YSc2InN4 (I-4m2); DFT-PBE; hole mass (harmonic mean over directions) 0.405 m_e; shear modulus (Hill average) 116.9 GPa; Young's modulus (Hill average) 286.4 GPa; elastic constant C11 304.3 GPa; elastic constant C12 105.1 GPa
cubic Li2AgSn (Fm-3m, #225); DFT (LDA); formation energy -0.36 eV per atom
trigonal GaAlBN3 (P3m1, #156), P = 4 GPa; DFT-PBE; lattice constant a 2.974 Å; lattice constant c 7.282 Å; density 4.451 g/cm³; mean distance to the nearest neighbour 1.730 Å; shortest distance from Al to its first shell of neighbours 1.848 Å; longest distance from Al to its first shell of neighbours 1.881 Å
orthorhombic CrReCo2P2 (Pmn21, #31); DFT-PBE; spin polarisation near the Fermi level 28.79 %; largest spin moment on one atom 2.236 μB
orthorhombic LaVO3 (Imma, #74), fixed YVO3 cell; DFT-PBE; density of states within about 0.2 eV of the Fermi level 0.516 states/eV per atom; spin polarisation near the Fermi level 81.14 %; largest spin moment on one atom 1.659 μB; vs expt.: unstrained LaVO3 (phase not stated): ordered moment 1.3 μB (for V, C-type antiferromagnetic phase, approximate)
β-Ti3Au (Pm-3n); DFT (LDA); density of states within about 0.2 eV of the Fermi level 0.913 states/eV per atom
rhombohedral CuMnS2 (R-3m, #166); DFT-PBEsol; density 4.834 g/cm³; mean distance to the nearest neighbour 2.173 Å; lattice constant a 3.248 Å; lattice constant c 20.59 Å; mean distance from the Mn site to its 6 nearest neighbours 2.279 Å
zhangpeishanite (BaFCl), P = 1.5 GPa; HSE06@PBE; calculated band gap 6.82 eV